At the PBEsol on r²SCAN geometries level, a tin-for-aluminum substitution (SnAl) in Ni2Al3 in P-3m1, trigonal (most stable of the symmetry-inequivalent sites) (remark: not checked against measurements) shows a solution energy of Sn relative to bulk Sn and bulk Al of 0.61 eV.

According to r²SCAN+rVV10 on r²SCAN geometries, an additional Bi atom in porous low-k organosilicate (SiCOH) containing two CH3 groups for every three Si (charge +2, Fermi level at the gap centre, ⟨lowest-energy site⟩ averaged over the simulation cells) (remark: not checked against measurements; the glass is a bond-switching model) has a dissolution energy relative to bulk Bi of 5.19 eV and a solution energy relative to a free bismuth atom of 2.64 eV.

According to optB86b-vdW on r²SCAN geometries, an iridium-for-carbon substitution (IrC) in Mo2C in Pbcn, orthorhombic (remark: not checked against measurements) has an Ir impurity formation energy, referenced to bulk Ir and diamond of 5.06 eV.

At the PBEsol on r²SCAN geometries level, Si on Al's site in AuAl2 in Fm-3m (rich limits set by the pure elements or spontaneous vacancies, ignoring other compounds) (remark: not checked against measurements) shows a Si impurity formation energy in the Au-rich limit, referenced to bulk Si of 0.07 eV and a Si impurity formation energy in the Al-rich limit, referenced to bulk Si of 0.75 eV.